Simulation summary

InCd$_4$O$_5$ (space group I4/m), spin-orbit: if heavy | isotropic Eliashberg theory in r2SCAN | isotropic Eliashberg T$_c$ (r2SCAN, SOC-corrected where applicable) 0.0 K
Be$_2$Pt$_2$Na (space group I4/mmm) | DFT-r2SCAN | lowest principal value of ρ$_e$-ph at 300 K from the r2SCAN functional 18.30 uOhm cm | r2SCAN electrical resistivity anisotropy ratio (max/min) 1.78 | ρ$_{ph}$(77 K) from Ziman's formula with r2SCAN 3.64 uOhm cm | phonon-limited temperature coefficient of resistivity α (r2SCAN, 300 K) 0.374 % per K | Drude relaxation time at 300 K (r2SCAN) 7.9 fs | intraband plasma energy at the r2SCAN level 5.38 eV
CdMgP$_8$ (space group C222$_1$) | r2SCAN+rVV10 | magnetic moment 0.00 μB/atom
SnMnGeO$_6$ (space group P4$_2$nm) | Boltzmann equation in r2SCAN+U | coherence fraction κ$_C$/κ$_L$ at 300 K (r2SCAN+U, BTE) 1.67 % | average frequency-normalised phonon broadening at 300 K from r2SCAN+U Boltzmann transport calculations 0.88 %
MgPb$_3$S$_4$ (space group P4/mmm) | DFT-r2SCAN | magnetic moment 0.00 μB/atom
CuBTe2 (space group I-42d), temperature: 900, bands: hse06, carriers: electrons, doping: 19 | r2SCAN's bands fitted to HSE06's (with spin-orbit coupling) | HSE06 band gap of the underlying bands, including spin–orbit coupling 1.61 eV
Ru$_3$Ti$_3$AsP$_2$ (space group Cm) | r2SCAN+rVV10 (remark: the magnetic order is undecided) | magnetic moment 0.00 μB/atom
Ti3Nb2CN4 (space group R-3m) | anisotropic Eliashberg theory in r2SCAN | anisotropic Eliashberg T$_c$ (r2SCAN) 19.9 K
Ac$_2$Po$_3$S$_2$(010) slab (space group Cmcm) | DFT-r2SCAN | electron work function 4.52 eV
SnGa$_2$ZnP$_4$(102) slab (space group I-42m) | DFT-r2SCAN | E$_{surf}$ 0.88 J/m2
SnGa$_2$MgAs$_4$ (space group I-4), wavelength: 1000, thickness: 2500, diameter: 30, bias: 5, gap: HSE06, bands: semilocal | HSE06, with r2SCAN's spin-orbit correction | theoretical photodiode E$_g$ 0.88 eV
GaSiPN$_4$ (space group Cc) | DFT-HSE06 | theoretical band gap E$_g$ 5.61 eV
Sn$_3$I$_4$Cl$_2$ (space group Pnma) | rev-vdW-DF2 | cell volume per atom 34.5 Å³ per atom
GeSiAs$_2$ (space group R3m) | r2SCAN+D4 | magnetic moment 0.00 μB/atom
K$_3$BSe$_3$ (space group P6$_3$/m) | DFT-HSE06 | formation energy from the elements -0.97 eV per atom
IrRuZrEr (space group F-43m) | DFT-HSE06 (remark: 4f levels left out) | theoretical band gap E$_g$ 0.00 eV
CsGeBi (space group Pnma) | DFT-r2SCAN | formation energy from the elements -0.30 eV per atom
GeSb$_2$Te(11-20) slab (space group R3m) | DFT-r2SCAN | E$_{surf}$ 0.56 J/m2
Ba$_2$CdB$_2$O$_6$ (space group Ccce) | r2SCAN0 (remark: without LO-TO splitting) | maximum zone-center phonon frequency (no LO-TO splitting) 1403 1/cm
Ti$_3$GeO$_8$ (space group P-4m2) | r2SCAN+U | density 4.23 g/cm^3 | signed distance to the hull of all other phases (positive above) 32 meV per atom
AlBaON(001) slab (space group Pbca) | r2SCAN+rVV10 | E$_{surf}$ 1.06 J/m2
Cu$_4$KS$_3$ (space group P4/mmm), spin-orbit: if heavy | phonons alone in r2SCAN, at 300 K | ρ$_{ph}$(300 K) 78.05 uOhm cm | electron MFP at 300 K (r²SCAN, incl. SOC correction if any) 4.0 nm [lab value: resistivity = 250 μΩ cm (298 K)]
VCuTlCs$_2$Te$_4$ (space group P2$_1$2$_1$2$_1$) | DFT-r2SCAN | formation energy from the elements -0.73 eV per atom
AlCd$_2$CuTe$_4$ (space group I-42m) | an optimally tuned hybrid (PBE-based, with a spin-orbit correction) | theoretical optimally tuned hybrid-functional separation between the lowest direct gap and the fundamental gap 0.00 eV
InS (space group I4/mmm) | r2SCAN+rVV10 | theoretical band gap E$_g$ 0.26 eV [lab value: InS (β, orthorhombic, Pnnm): band gap = 2.07 eV (indirect)]
K2Ba6Cd7Sn9Ge30 (space group R3), temperature: 300 | r2SCAN+rVV10 | c-axis κ$_{lat}$ at 300 K from first-principles Boltzmann transport (r²SCAN) 0.52 W m⁻¹ K⁻¹
Hf$_2$O (space group P-31m) | DFT-PBEsol | bulk modulus B 186 GPa
AlNaTe$_3$ (space group Pnma), temperature: 300 | derived from AMSET without the carriers' screening of phonons (r2SCAN's bands fitted to HSE06's, with spin-orbit coupling), and from the phonons' Boltzmann equation (r2SCAN+rVV10) | ZT_max (n-type, T = 600 K, κ$_{ph}$ scaled from 300 K) 0.73
Ga$_2$Ni$_2$CoGe (space group P2$_1$2$_1$2$_1$) | DFT-r2SCAN | cell volume per atom 12.2 Å³ per atom
PtSiS (space group Pca21) | G₀W₀@r2SCAN, with spin-orbit coupling where it matters, at 300 K | n-type DOS effective mass m$_d$* at the G₀W₀ level 0.62 m₀
yttrium hexaboride(211) slab (space group Pm-3m) | DFT-r2SCAN | E$_{surf}$ 1.85 J/m2
Sc4BeB6 (space group Cmmm) | DFT-r2SCAN | magnetic moment 0.00 μB/atom